Calculated properties

PdTiBa2O6 (space group Fm-3m, cubic) by PBEsol (remark: without LO-TO splitting) → maximum zone-center phonon frequency (no LO-TO splitting) 721 cm⁻¹
Al3GaInN5 (space group Imm2, orthorhombic) by r2SCAN (remark: without LO-TO splitting) → maximum zone-center phonon frequency (no LO-TO splitting) 811 cm⁻¹